With PBEsol, we obtain for trigonal SnZn6Y2 (space group P-3m1, No. 164) an average volume per atom of 18.1 Å3/atom.
With LDA, we obtain for Cs2Li4Br5Cl (space group I-42m) (at 1 GPa) a softest optical mode frequency at q = 0 (negative if unstable) of 53.49 cm^-1.
Calculations on tetragonal TiYSi (space group P4/nmm, No. 129) with PBEsol (remark: without LO-TO splitting) yield a maximum zone-center phonon frequency (no LO-TO splitting) of 302 cm^-1.
Calculations on Be2Ge2P3Sb (space group C2) with PET-OMat-S (machine-learned potential) yield an incompressibility of 71 GPa.
With DD-r2SCANH, we obtain for rhombohedral PbNaSeCl (space group R3m, No. 160) a calculated band gap E_g of 3.13 eV.
Calculations on rhombohedral Ga4In3P6As (space group R3m, No. 160) (+3% equibiaxial strain in (0001)) with PBEsol yield an average volume per atom of 23.7 Å3/atom.
With PBEsol, we obtain for hexagonal ScLu3B8 (space group P6/mmm, No. 191) an average volume per atom of 10.6 Å3/atom.
Calculations on monoclinic ordered PtBr2.5Cl0.5I (space group Cm, No. 8) with r2SCAN+D3(BJ) (remark: doubtful) yield a hole effective mass (harmonic mean over directions) of 1.407 m0.
With DD-RSH-CAM, we obtain for orthorhombic AlGa2P2N (space group Imm2, No. 44) a calculated minimum direct band gap of 1.262 eV.
Calculations on orthorhombic ordered AlAs0.25P0.75 (space group Amm2, No. 38) with PET-OMat-S+D3(BJ) (machine-learned potential) yield an incompressibility of 84 GPa.
Calculations on TiAgAl2 (space group Fm-3m) with HISS yield a calculated band gap E_g of 0.00 eV.
Calculations on Cu2In3 (space group P-3m1) with PET-OMAD-S (machine-learned potential) yield a heat of formation of 0.04 eV/atom.
Calculations on cubic TiAg3LiSe4 (space group P-43m, No. 215) with PBEsol yield an electron effective mass m* of 1.53 m0.
Calculations on tetragonal ZrScN2 (space group P4/mmm, No. 123) (uniaxial ε_[110] = -1.5%, ε_⊥ = 0) with optPBE-vdW yield a D(E) averaged from about 0.2 eV below to about 0.2 eV above E_F of 0.227 states/eV per atom, an average Fermi velocity of 8.544 10⁵ m/s, an energy relative to the unstrained structure of 4.333 meV/atom and a uniaxial stress σ (positive in tension) of -7.716 GPa.
Calculations on tetragonal RuNa2O2Cl4 (space group I4/mmm, No. 139) with PBEsol (remark: doubtful: two programs disagree under PBEsol) yield a softest optical mode frequency at q = 0 (negative if unstable) of -91.33 cm^-1.
Calculations on ZnWO4 (space group P2/c) (+2.4% uniaxial strain along [001]) with PBEsol yield an ε_s of 20.2. As measured, unstrained ZnWO4 (P2/c) has a static permittivity of 16.6.